compound	symmetry	system	functional	remark	result
gas-phase dissociation HfCp2H2⁺ (rearranged) → HfCpH2 + Cp⁺	-	-	ωB97M-V//ωB97X-D3(BJ)	not checked against measurements	dissociation energy at 0 K 6.36 eV
Ta2Te3	C2/m	r2SCAN structure, axes b < c < a	r2SCAN+SOC + Boltzmann transport with a constant mean free path	the same calculation in r2SCAN missed its lab check; without dispersion, so weakly bound layers or chains may lie too far apart; so anisotropic that a polycrystal's value can lie far from the mean	apparent carrier density from the size of the mean Hall coefficient at 295 K 0.392 ×10²² cm⁻³; Hall mobility at 295 K per nm of mean free path 2.60 cm²/(V s)
CH3 adsorbed on β-Si3N4(0001) with 6.0 NH2 and 6.0 NH per nm²	-	coverage 0.67 per nm², intact	HSE06-D3//r2SCAN+rVV10	not checked against measurements	adsorption energy (negative if bound) -0.17 eV
wurtzite BeO	P6_3mc, hexagonal	substitutional C impurity at the O site, in the growth that favours it most, with chemical potentials relative to the elements of 0 eV for C and -5.53 eV for O	r2SCAN with HSE06 band edges	an unsure finite-size correction; not checked against measurements	formation energy with Fermi level at valence band top (charge +6) -4.83 eV; formation energy with Fermi level at valence band top (charge +4) -3.43 eV; formation energy with Fermi level at valence band top (charge +3) -1.77 eV